Calculated properties

compound & case & method & remark & mean electronic dielectric constant \\
\hline
Ba-W co-doped m-ZrO2 (P21/c), 6.25 cat% Ba and 6.25 cat% W & fully relaxed, single Zr28Ba2W2O64 SQS & DFT-PBEsol & not checked against measurements & 5.34 \\
Mo-doped monoclinic ZrO2 (P21/c) with 6.25% of cation sites doped and charge-compensating cation vacancies on 3.12% of cation sites & fully relaxed, single Zr29Mo2O64 SQS & hybrid DFT (HSE06) & not checked against measurements & 4.61 \\
tetragonal (P42/nmc) HfO2 with Cr on 12.5% of the cation sites and compensating vacancies on 3.12% of the O sites & stress-free, one quasi-random Hf28Cr4O62 cell & r2SCAN+rVV10 & not checked against measurements; the tetragonal cell is distorted, and is tetragonal only on average & 4.85 \\
tetragonal (P42/nmc) Hf0.5Zr0.5O2 with Bi on 18.8% of the cation sites and compensating vacancies on 4.69% of the O sites & stress-free, one quasi-random Hf13Zr13Bi6O61 cell & DFT (r2SCAN) & not checked against measurements; the tetragonal cell is distorted, and is tetragonal only on average & 5.15 \\
Si-doped t-ZrO2 (P42/nmc, 6.25% Si on cation sites) & fully relaxed, single Zr30Si2O64 SQS & DFT (r2SCAN) & not checked against measurements; the tetragonal cell is distorted, and is tetragonal only on average & 4.95 \\
Ba-doped tetragonal (P42/nmc) Hf0.5Zr0.5O2 with Ba on 3.12% of cation sites and compensating vacancies on 1.56% of O sites & in-plane lattice fixed to the polar phase's (111) plane at -2% biaxial strain, most stable orientation of this phase, one Zr16Hf15BaO63 special quasirandom structure & DFT (r2SCAN) & not checked against measurements; the tetragonal cell is distorted, and is tetragonal only on average & 4.76 \\
Al+Ta co-substituted Hf0.5Zr0.5O2 with the tetragonal P42/nmc structure (cation-site fractions: 12.5% Al, 12.5% Ta) & fully relaxed, single Hf12Zr12Al4Ta4O64 SQS & DFT-PBEsol & not checked against measurements; the tetragonal cell is distorted, and is tetragonal only on average & 5.16 \\
Sc-doped tetragonal (P42/nmc) Hf0.5Zr0.5O2 with Sc on 6.25% of cation sites and compensating vacancies on 1.56% of O sites & in-plane lattice fixed to the polar phase's (001) plane at 0% biaxial strain, most stable orientation of this phase, one Hf15Zr15Sc2O63 special quasirandom structure & DFT-PBEsol & not checked against measurements & 5.31 \\
P42/nmc polymorph of HfO2 with an overall cation-site Sr occupancy of 6.25%, a compensating O-site vacancy fraction of 3.12% and the dopants ordered to fill contiguous cation planes one at a time, perpendicular to the polar polymorph's c axis & no applied stress or strain, modeled with a Hf30Sr2O62 cell & hybrid DFT (HSE06) & not checked against measurements; the tetragonal cell is distorted, and is tetragonal only on average & 4.33 \\
oxygen-deficient tetragonal ZrO2 (P42/nmc), 1.56% of O sites vacant with no charge compensation & pseudomorphic to the polar phase's (111) plane biaxially strained by 0%, adopting its own minimum-energy orientation, Zr32O63 cell & r2SCAN+rVV10 & not checked against measurements & 5.30 \\
Ti-doped t-ZrO2 (P42/nmc, 6.25% Ti on cation sites) & in-plane lattice fixed to the polar phase's (111) plane at -1% biaxial strain, most stable orientation of this phase, one Zr30Ti2O64 special quasirandom structure & DFT-PBEsol & not checked against measurements & 5.62 \\
tin-doped tetragonal HfO2 (P42/nmc) with 6.25% of cation sites taken by Sn and 1.56% of O sites empty without charge compensation & fully relaxed, single Hf30Sn2O63 SQS & DFT (r2SCAN) & not checked against measurements; the tetragonal cell is distorted, and is tetragonal only on average & 4.77 \\